First-principles data

compound	symmetry	functional	result
monoclinic Pd<sub>7</sub>In<sub>3</sub>	C2/m	r²SCAN	unscreened Drude plasma energy 4.50 eV; lowest principal unscreened plasma frequency 3.77 eV; −ε′/ε″ (633 nm) 0.52; opaque-surface solar absorptance α<sub>sol</sub> 35 %; daylight transmittance of a 10 nm film 25 %; width of the hyperbolic frequency range 0.00 eV
monoclinic Sc<sub>4</sub>PTe<sub>2</sub>S	P2/m	r²SCAN	unscreened Drude plasma energy 3.20 eV; lowest principal unscreened plasma frequency 1.91 eV; position of the lowest plasmon resonance 17.65 eV; opaque-surface solar absorptance α<sub>sol</sub> 57 %; daylight transmittance of a 10 nm film 46 %; width of the hyperbolic frequency range 0.55 eV
rhombohedral Sc<sub>2</sub>Al<sub>3</sub>Ge	R-3m	r²SCAN	unscreened Drude plasma energy 3.22 eV; lowest principal unscreened plasma frequency 3.04 eV; position of the lowest plasmon resonance 15.67 eV; opaque-surface solar absorptance α<sub>sol</sub> 40 %; daylight transmittance of a 10 nm film 14 %; width of the hyperbolic frequency range 0.00 eV
tetragonal ordered NiGa<sub>0.5</sub>Al<sub>1.5</sub>	P-4m2	r²SCAN	unscreened Drude plasma energy 7.83 eV; lowest principal unscreened plasma frequency 7.51 eV; position of the lowest plasmon resonance 16.51 eV; −ε′/ε″ (633 nm) 1.2; opaque-surface solar absorptance α<sub>sol</sub> 26 %; daylight transmittance of a 10 nm film 48 %
orthorhombic Ba<sub>2</sub>Pd<sub>2</sub>Ga	Fdd2	r²SCAN	unscreened Drude plasma energy 2.30 eV; lowest principal unscreened plasma frequency 1.94 eV; position of the lowest plasmon resonance 9.00 eV; −ε′/ε″ (633 nm) 0.41; opaque-surface solar absorptance α<sub>sol</sub> 46 %; daylight transmittance of a 10 nm film 40 %
monoclinic Y<sub>3</sub>Ni<sub>2</sub>Ge<sub>4</sub>	C2/m	r²SCAN	unscreened Drude plasma energy 2.97 eV; lowest principal unscreened plasma frequency 2.12 eV; position of the lowest plasmon resonance 15.88 eV; opaque-surface solar absorptance α<sub>sol</sub> 49 %; daylight transmittance of a 10 nm film 31 %; width of the hyperbolic frequency range 0.00 eV
orthorhombic NiIrGe<sub>2</sub>	Pmn2<sub>1</sub>	r²SCAN	unscreened Drude plasma energy 3.64 eV; lowest principal unscreened plasma frequency 2.46 eV; position of the lowest plasmon resonance 20.17 eV; opaque-surface solar absorptance α<sub>sol</sub> 48 %; daylight transmittance of a 10 nm film 24 %; width of the hyperbolic frequency range 0.12 eV
TiFePtGa	F-43m	r²SCAN	unscreened Drude plasma energy 3.12 eV; position of the lowest plasmon resonance 15.53 eV; opaque-surface solar absorptance α<sub>sol</sub> 47 %; daylight transmittance of a 10 nm film 22 %; absorptive part ε<sub>2</sub> of the interband dielectric function averaged from 800 to 2500 nm 30